Computed values

formula, space group, case, theory, remark, harmonic mean of the directional hole effective masses [mₑ], strain energy [meV per atom], avg. in-plane stress (+ = tension) [GPa]
MoWS3Se, Cm, +1.5% biaxial strain in the (100) plane, GFN1-xTB (tight binding), doubtful: it relaxed to a cell whose proportions differ from the given one's by over 8%, 0.782, 4.909, 2.906